compound	symmetry	system	theory	result
LaZnSb2	P4/nmm	-	r²SCAN	N(E) within ~0.2 eV of EF 0.376 states/eV per atom
Mg2ZnO3	#164	(11-20) plane strained biaxially by +0.5%	optB88-vdW	hole effective mass mh* harmonically averaged over directions 1.129 m_0; strain energy 0.562 meV/atom; mean in-plane stress σ∥ (positive = tensile) 1.837 GPa
Ba2CuTlO5	P4/mmm	-	MACE-MPA-0 (machine-learned potential)	enthalpy of formation -1.6 eV atom⁻¹
ThNi4Al8	#139	-	PBEsol	N(E) within ~0.4 eV of EF 0.384 states/eV per atom; Voigt–Reuss–Hill shear modulus 87.05 GPa; Young's modulus (Voigt–Reuss–Hill average) 214.9 GPa; second-order elastic constant C11 285.6 GPa; second-order elastic constant C12 67.24 GPa; second-order elastic constant C13 63.69 GPa
PdPt3Ge2Si2	Pm	-	MACE-MPA-0 (machine-learned potential)	V/N 16 A^3/atom
LaZnPO	P4/nmm	+1% biaxial strain in the (100) plane	PW91	hole effective mass mh* harmonically averaged over directions 0.416 m_0; strain energy 1.787 meV/atom; mean in-plane stress σ∥ (positive = tensile) 1.569 GPa
Zr3N2O3	#36	(001) plane strained biaxially by -1.5%	r²SCAN	hole effective mass mh* harmonically averaged over directions 1.683 m_0; mean in-plane stress σ∥ (positive = tensile) -5.852 GPa
anhydrous sodium sulfate-V	-	+3% equibiaxial strain in (001), other strain components zero	AM05	theoretical electronic band gap 5.2 eV
Al2PAs	P3m1	-3% uniaxial strain along [0001]	HSE06@PBE	theoretical minimum direct band gap 2.400 eV
Zr2RuN3	#164	-	PET-OMat-S (machine-learned potential)	V/N 11 A^3/atom
ordered Sn0.75Ge0.25O2	#12	-	PBEsol	V/N 11 A^3/atom
HfTa2NbN4	#156	P3m1 ordering, 10% unlike pairs	PBE	N(E) within ~0.4 eV of EF 0.243 states/eV per atom; relative energy vs. the P3m1 ordering with 20% heteroatomic pairs 7.549 meV/atom